First-principles data

| crystal | system | method | remark | segregation energy from the fifth atomic layer to an adatom's place (negative if favourable) [eV] | segregation energy from the fifth atomic layer to the top atomic layer (a site that bears an adatom) (negative if favourable) [eV] | segregation energy from the fifth atomic layer to the top atomic layer (a threefold site) (negative if favourable) [eV] | segregation energy from the fifth atomic layer to the third atomic layer (negative if favourable) [eV] |
|---|---|---|---|---|---|---|---|
| clean GaAs(111)B-2×2 | neutral Bi atom on As's site, 1.66 nm² cell | rev-vdW-DF2//r2SCAN+rVV10 | r2SCAN+rVV10 missed its lab check | -1.16 | -0.26 | -0.61 | -0.06 |